Calculated properties

At the r2SCAN level, Sr2Pd6BAs [R-3m] shows a volume of 18.5 Å³/atom.